Compound  Symmetry  Theory  Result
Sn2VS6  P-3m1, #164  r2SCAN+rVV10  calculated band-gap energy 0.00 eV
Li2ZrWO6  R3  SevenNet-0+D3(BJ) (machine-learned potential)  volume per atom 11.0 Å^3/atom